First-principles data

GGA-PBEsol predicts that cubic LaInO3 has a formation enthalpy of -2.30 eV atom⁻¹.

DFT-LDA gives Ti2Pt2GeSi in P-4m2 a formation enthalpy of -0.96 eV atom⁻¹.

WC gives ZrMoN2 in P-6m2 a formation enthalpy of -1.26 eV atom⁻¹.

As measured, NiSi (Pnma) has a formation enthalpy of -89.6 kJ/mol (298 K). MACE-MPA-0 (machine-learned potential) predicts that NiSi in P63/mmc has a formation enthalpy of -0.40 eV atom⁻¹.

PBE+U predicts that NiSb2VO6 in P21/c has a formation enthalpy of -1.78 eV atom⁻¹.

PET-OMat-S (machine-learned potential) predicts that WSiC2 in P-4m2 has a formation enthalpy of 0.40 eV atom⁻¹.

PET-OMat-S (machine-learned potential) predicts that Sc6In2CN in Fm-3m has a formation enthalpy of -0.93 eV atom⁻¹.

PET-OMat-S (machine-learned potential) predicts that ordered Sn0.0625Ge0.0625Si0.875 in P-42m has a formation enthalpy of 0.04 eV atom⁻¹.